DFT results

substitutional Ge on the Si site near the a-SiO2/a-InGaZnO4 interface, model 2, 2.5 Å deep in a-SiO2, measured from interface 1 by TASK (remark: one site in one model; shallow levels aren't counted) => charge state stable throughout the band gap of amorphous InGaZnO4 0.00 e
Ga-site Sn with added F close to the a-Al2O3/a-InGaZnO4 interface, 0.6 Å deep in a-InGaZnO4, measured from interface 1 by TASK (remark: one site in one model; shallow levels aren't counted) => charge state stable throughout the band gap of amorphous InGaZnO4 0.00 e
Ga-site Al with added H close to the a-HfO2/a-InGaZnO4 interface, 6.4 Å deep in a-InGaZnO4, measured from interface 1 by hybrid DFT (HSE06) (remark: one site in one model; shallow levels aren't counted) => charge state stable throughout the band gap of amorphous InGaZnO4 1 e